Calculated properties

When a P-for-Se substitution (PSe) (next to 2 Mo and 1 W) in ordered W0.5Mo0.5Se2 (Pmma, orthorhombic) (1 in 16) is calculated with PBE+D3(BJ), the substitution energy E_sub is 1.2 eV.
When a Sb-for-Si substitution (SbSi) (site 1 of 3) in ordered Ge0.1Si0.9 (I-4, tetragonal) (1 in 27) is calculated with PET-OMat-S (machine-learned potential), the substitution energy E_sub is 0.9 eV.
We ran GGA-PBEsol on In substituting for Ag in NaAg2 (P6/mmm) (1 in 18) and found that its substitution energy E_sub is -0.4 eV.
We ran GGA-PBE on a Pb-for-In substitution (PbIn) (site 2 of 3) in GaIn3P2As2 (P1, triclinic) (1 in 12) (remark: doubtful) and found that its substitution energy E_sub is 1.2 eV.